DFT results

formula  space group  theory  unit-cell parameter a [Å]  unit cell dimension b [Å]  unit-cell edge length c [Å]  ρ [g/cc]  average nearest-neighbor distance [Å]
CsTeSeO6  Imma, orthorhombic  GGA-PBE  7.137  7.313  10.22  5.422  2.069